In3BN3P [P3m1] by optB88-vdW → volume 15.4 A^3/atom
ordered Si0.3Ge0.7 [R3m] by r2SCAN meta-GGA → volume 21.9 A^3/atom